- Al0.5Ti0.5O1.5N0.17/GaN: dielectric-dependent PBE0 (remark: a learned potential made the glass) computed energy gap of the insulator 4.87 eV
- film of TiSi2 (010) [Cmcm] on BaSnF6 (11-20): r2SCAN+rVV10 (remark: this method failed a lab check: work of separation) ideal work of separation (W_sep) 1.61 J m⁻²
- Sc0.5Y0.5O1.09N0.27/4H-SiC: r2SCAN with hybrid band edges (remark: a learned potential made the glass) valence band discontinuity ΔE_v (positive if higher in 4H-SiC) 0.953 eV
- film of RuAl (110) on zinc-blende BN (110): r2SCAN+rVV10 shortest nearest-neighbor distance across the interface 2.11 Å, interface dipole potential step ΔV -0.636 eV
- film of Ir (111) on rhombohedral Al2O3 (0001): r2SCAN+rVV10 (remark: this method failed a lab check: work of separation) ideal work of separation (W_sep) 1.85 J m⁻²
- MgO (100) deposited on SiC (110) [F-43m]: r2SCAN+rVV10 with HSE06 band edges valence band discontinuity ΔE_v (positive if higher in MgO) -2.02 eV, conduction band discontinuity ΔE_c (positive if higher in MgO) 2.45 eV; vs experiment: the interface of MgO with SiC (4H): valence band offset 3.65 eV (in size, 8 degree miscut substrate, photoemission), conduction band offset 0.92 eV (in size, 8 degree miscut substrate, photoemission)
- LiF (100) deposited on InP (110): r2SCAN+rVV10 with HSE06 band edges valence band discontinuity ΔE_v (positive if higher in LiF) -5.00 eV, conduction band discontinuity ΔE_c (positive if higher in LiF) 5.46 eV
- film of CuSe2 (010) on WO3 (001): r2SCAN+rVV10 (remark: this method failed a lab check: work of separation) ideal work of separation (W_sep) 0.271 J m⁻²
- film of Y2C (0001) on CoSi2 (111): r2SCAN+rVV10 ideal work of separation (W_sep) 3.04 J m⁻², shortest nearest-neighbor distance across the interface 2.78 Å, contact potential difference -1.21 eV
- interface between IrNb and Al2O3: r²SCAN (remark: a learned potential made the glass; this method failed a lab check: effective work function on HfO₂) gate electrode EWF 4.09 eV
- tetragonal ReLaN2 (P4/mmm): r²SCAN formation energy per atom -1.06 eV atom⁻¹
- film of Cu (111) on MgSiN2 (100): r2SCAN+rVV10 shortest nearest-neighbor distance across the interface 2.10 Å, interface dipole potential step ΔV 1.05 eV